Simulation summary

a free-standing (110) film of 4 cation layers cut from rutile (P42/mnm) GeO2 (2×1 cell, with 5 H2O taken up on each face per 36 Å² cell) was studied in one-shot HSE06 on r2SCAN+rVV10 orbitals and geometries (remark: not checked against measurements; some molecules are loosely bound and turn easily; sensitive to the arrangement of H), where its IP − IP_bare (each from the bulk valence band edge and averaged over both faces) equals -3.00 eV. Within rev-vdW-DF2, the loss of one H atom from adsorbed CH₂C(O)CHCHCHC to the Rh(211) surface, leaving CH₂C(O)CCHCHC* and H* (remark: this method missed its lab check) is found to have an activation barrier relative to the adsorbed reactant of 0.87 eV. Ru_6 supported on α-cristobalite SiO₂(101) with Si-CH₃ groups at a coverage of 4.9 nm⁻² (most stable configuration found, no reaction with the surface) was studied in DFT (PBEsol) (remark: the same calculation in r2SCAN+rVV10 missed its lab check; rests on an intact structure that is metastable against reacting with the surface), where its cluster binding energy per atom vs. separated adatoms on the surface (positive = bound) equals 2.90 eV, its energy required to detach a single atom from the cluster onto the bare surface as an isolated adatom equals 3.65 eV, its reaction energy for dissociation into adsorbed fragments of 4 and 2 atoms equals 6.27 eV and its reaction energy for dissociation into adsorbed fragments of 3 and 3 atoms equals 6.86 eV. S substituting for Rh at the Σ5 (310)[001] symmetric tilt grain boundary in RhAl with the CsCl structure (Γ = 1/0.84 atoms/nm²) was studied in DFT (PBEsol) (remark: not checked against measurements), where its change in ideal work of separation per segregant atom, Rice-Wang thermodynamic model, segregant at its most favourable site on either fracture surface (negative if embrittling) equals -2.69 eV.